First-principles data

We ran rev-vdW-DF2//r²SCAN+rVV10 on an inhibitor layer of 2,2,6,6-tetramethyl-3,5-heptanedione (enol) (bound by Hthd + OH* → C11H19O2* + H2O) on a-SiO₂ with a surface OH coverage of 4.1 per nm² (1.45 nm² of surface per supercell) (remark: r2SCAN+rVV10 missed its lab check on layers' densities and losses; one patch of a glass that a learned potential made; the full layer is unfavourable at 200 °C and 100 Pa; the slab has a lower form) and found that its coverage-dependent reaction energy per added molecule (0.7 to 1.4 molecules per nm²) is 0.31 eV and its coverage-dependent reaction energy per added molecule (1.4 to 2.1 molecules per nm²) is 1.59 eV.
We ran optB88-vdW//r²SCAN+rVV10 on an inhibitor layer of 1,2-ethanedithiol (bound by ethanedithiol → C2H5S2* + ½ H2) on clean copper (111) surface (1.48 nm² of surface per supercell) (remark: r2SCAN+rVV10 missed its lab check on layers' densities and losses) and found that its coverage-dependent reaction energy per added molecule (0 to 0.7 molecules per nm²) is -1.50 eV, its coverage-dependent reaction energy per added molecule (0.7 to 1.3 molecules per nm²) is -1.48 eV, its coverage-dependent reaction energy per added molecule (1.3 to 2 molecules per nm²) is -1.45 eV, its coverage-dependent reaction energy per added molecule (2 to 2.7 molecules per nm²) is -1.48 eV, its coverage-dependent reaction energy per added molecule (2.7 to 3.4 molecules per nm²) is -1.34 eV and its coverage-dependent reaction energy per added molecule (3.4 to 4 molecules per nm²) is -1.06 eV.
We ran RPBE//r²SCAN+rVV10 on an inhibitor layer of acetic acid (bound by AcOH → C2H3O2* + ½ H2) on clean ruthenium (0001) surface (1.57 nm² of surface per supercell) (remark: r2SCAN+rVV10 missed its lab check on layers' densities and losses) and found that its coverage-dependent reaction energy per added molecule (0 to 0.6 molecules per nm²) is -0.57 eV, its coverage-dependent reaction energy per added molecule (0.6 to 1.3 molecules per nm²) is -0.46 eV, its coverage-dependent reaction energy per added molecule (1.3 to 2.5 molecules per nm²) is -0.43 eV, its coverage-dependent reaction energy per added molecule (2.5 to 3.2 molecules per nm²) is -0.38 eV, its coverage-dependent reaction energy per added molecule (3.2 to 4.4 molecules per nm²) is -0.21 eV and its coverage-dependent reaction energy per added molecule (4.4 to 5.1 molecules per nm²) is -0.35 eV.
We ran rev-vdW-DF2 on an ordered monolayer of the thiol C11H24S (R-SH → RS* + H*, R = undecyl, H* on a surface anion) on clean monoclinic ZrO₂(1̄11) (remark: not checked against measurements; a small difference, which magnifies errors; at one density or more, protons moved, so the layer isn't quite the equation's product) and found that its ΔE per added molecule (2.25 → 4.51 molecules/nm², ΔE < 0 favorable) is -1.6 eV.
We ran rev-vdW-DF2//r²SCAN+rVV10 on an inhibitor layer of trichloro(propyl)silane (bound by Si(nPr)Cl3 → SiC3H7Cl2* + Cl*) on bare TiN(100) (1.78 nm² cell) (remark: r2SCAN+rVV10 missed its lab check on layers' densities and losses; its electronic state is in doubt) and found that its coverage-dependent reaction energy per added molecule (0 to 0.6 molecules per nm²) is -2.19 eV, its coverage-dependent reaction energy per added molecule (0.6 to 1.1 molecules per nm²) is -2.11 eV, its coverage-dependent reaction energy per added molecule (1.1 to 1.7 molecules per nm²) is -1.93 eV and its coverage-dependent reaction energy per added molecule (1.7 to 2.2 molecules per nm²) is -1.33 eV.
We ran RPBE//r²SCAN+rVV10 on an inhibitor layer of 3-hexyne (bound by hexyne → C6H9* + ½ H2) on clean molybdenum (110) surface (1.54 nm² of surface per supercell) (remark: r2SCAN+rVV10 missed its lab check on layers' densities and losses) and found that its coverage-dependent reaction energy per added molecule (0 to 0.7 molecules per nm²) is -2.05 eV, its coverage-dependent reaction energy per added molecule (0.7 to 1.3 molecules per nm²) is -1.98 eV, its coverage-dependent reaction energy per added molecule (1.3 to 2 molecules per nm²) is -1.49 eV, its coverage-dependent reaction energy per added molecule (2 to 2.6 molecules per nm²) is -1.37 eV, its coverage-dependent reaction energy per added molecule (2.6 to 3.3 molecules per nm²) is 0.88 eV and its coverage-dependent reaction energy per added molecule (3.3 to 3.9 molecules per nm²) is 1.42 eV.
We ran optB88-vdW on rev-vdW-DF2 geometries on an ordered monolayer of the sulfonic acid C10H5F17O3S (R-SO3H → RSO3* + H*, R = 1H,1H,2H,2H-perfluorodecyl, H* on a surface anion) on bare (0001)-oriented α-Al₂O₃ substrate (remark: not checked against measurements; a small difference, which magnifies errors; at one density or more, a surface atom has sunk, which raises the work function, and another form may be as low) and found that its ΔE per added molecule (2.04 → 2.56 molecules/nm², ΔE < 0 favorable) is -3.7 eV.
When an inhibitor layer of acetic acid (bound by AcOH → C2H3O2* + ½ H2) on clean platinum (111) surface (1.67 nm² of surface per supercell) is calculated with RPBE//r²SCAN+rVV10 (remark: r2SCAN+rVV10 missed its lab check on layers' densities and losses), the coverage-dependent reaction energy per added molecule (0 to 0.6 molecules per nm²) is 0.53 eV, the coverage-dependent reaction energy per added molecule (0.6 to 1.2 molecules per nm²) is 0.60 eV, the coverage-dependent reaction energy per added molecule (1.2 to 2.4 molecules per nm²) is 0.68 eV, the coverage-dependent reaction energy per added molecule (2.4 to 3 molecules per nm²) is 0.79 eV, the coverage-dependent reaction energy per added molecule (3 to 4.2 molecules per nm²) is 0.79 eV and the coverage-dependent reaction energy per added molecule (4.2 to 4.8 molecules per nm²) is 0.97 eV.
When an ordered monolayer of the thiol C12H26S (R-SH → RS* + H*, R = dodecyl, H* on a surface anion) on clean monoclinic HfO₂(1̄11) is calculated with rev-vdW-DF2 (remark: not checked against measurements; a small difference, which magnifies errors; at one density or more, protons moved, so the layer isn't quite the equation's product), the ΔE per added molecule (2.29 → 4.58 molecules/nm², ΔE < 0 favorable) is -1.6 eV.
We ran optB88-vdW//r²SCAN+rVV10 on an inhibitor layer of butanethiol (bound by BuSH → C4H9* + S* + ½ H2) on clean tungsten (110) surface (1.48 nm² of surface per supercell) (remark: r2SCAN+rVV10 missed its lab check on layers' densities and losses; the first product reacted further; this form may be reached only by further steps) and found that its coverage-dependent reaction energy per added molecule (0 to 0.7 molecules per nm²) is -3.91 eV, its coverage-dependent reaction energy per added molecule (0.7 to 1.3 molecules per nm²) is -4.11 eV, its coverage-dependent reaction energy per added molecule (1.3 to 2 molecules per nm²) is -4.12 eV and its coverage-dependent reaction energy per added molecule (2 to 2.7 molecules per nm²) is -3.44 eV.
When an inhibitor layer of butanethiol (bound by BuSH + NH2* → C4H9S* + NH3) on amorphous Si₂N₂O with surface coverages of 1.7 nm⁻² for NH₂, 3.4 nm⁻² for OH and 3.4 nm⁻² for NH (1.18 nm² of surface per supercell) is calculated with r²SCAN+rVV10 (remark: this method missed its lab check on layers' densities and losses; one patch of a glass that a learned potential made; the slab has a lower form; this layer may not form), the coverage-dependent reaction energy per added molecule (0 to 0.8 molecules per nm²) is -0.38 eV.
We ran optB88-vdW on rev-vdW-DF2 geometries on an ordered monolayer of the sulfonic acid C12H26O3S (R-SO3H → RSO3* + H*, R = dodecyl, H* on a surface anion) on bare anatase TiO2(101) (remark: not checked against measurements; a small difference, which magnifies errors) and found that its ΔE per added molecule (2.58 → 3.45 molecules/nm², ΔE < 0 favorable) is -2.7 eV and its ΔE per added molecule (3.45 → 5.17 molecules/nm², ΔE < 0 favorable) is -2.5 eV.
We ran rev-vdW-DF2 on an ordered monolayer of the alcohol C12H26O (R-OH → RO* + H*, R = dodecyl, H* on a surface anion) on clean monoclinic WO₃(001) (remark: not checked against measurements; a small difference, which magnifies errors; at one density or more, protons moved, so the layer isn't quite the equation's product) and found that its ΔE per added molecule (1.84 → 3.69 molecules/nm², ΔE < 0 favorable) is -2.4 eV.
When an inhibitor layer of acetylacetone (enol) (bound by Hacac + NH2* → C5H7O2* + NH3) on amorphous Si₃N₄ with surface densities of 4.3 NH₂ and 4.3 NH per nm² (1.16 nm² of surface per supercell) is calculated with ωB97M-V//r²SCAN+rVV10 (remark: r2SCAN+rVV10 missed its lab check on layers' densities and losses; one patch of a glass that a learned potential made; the slab has a lower form; this layer may not form), the coverage-dependent reaction energy per added molecule (0 to 0.9 molecules per nm²) is -0.58 eV, the coverage-dependent reaction energy per added molecule (0.9 to 1.7 molecules per nm²) is -0.47 eV, the coverage-dependent reaction energy per added molecule (1.7 to 2.6 molecules per nm²) is -0.60 eV, the coverage-dependent reaction energy per added molecule (2.6 to 3.4 molecules per nm²) is -0.29 eV and the coverage-dependent reaction energy per added molecule (3.4 to 4.3 molecules per nm²) is 1.76 eV.
We ran r²SCAN+rVV10 on rev-vdW-DF2 geometries on an ordered monolayer of the phosphonic acid C8H19O3P (R-PO(OH)2 → RPO3H* + ½ H2, R = octyl) on bare Ir(111) substrate (remark: not checked against measurements; a thicker slab probably binds a little more strongly; a small difference, which magnifies errors) and found that its ΔE per added molecule (3.93 → 4.49 molecules/nm², ΔE < 0 favorable) is -1.5 eV and its ΔE per added molecule (4.49 → 5.24 molecules/nm², ΔE < 0 favorable) is -1.9 eV.
We ran r²SCAN+rVV10 on rev-vdW-DF2 geometries on an ordered monolayer of the alkyne C14H26 (Si-H* + R-C≡CH → Si-CH=CHR*, R = dodecyl) on H-terminated Si(111) (one H per surface Si atom) (remark: not checked against measurements; a small difference, which magnifies errors) and found that its ΔE per added molecule (3.13 → 3.91 molecules/nm², ΔE < 0 favorable) is -3.5 eV and its ΔE per added molecule (3.91 → 5.21 molecules/nm², ΔE < 0 favorable) is -1.2 eV.